Simulation summary

Mo (space group Im-3m), boron interstitial migration, at the highest saddle for diffusion in three dimensions, B next to 4 Mo
functional: r2SCAN meta-GGA
shortest B-Mo distance: 2.05 Å
distance of B from the nearest ideal Mo site: 1.76 Å
length of B's hop: 1.58 Å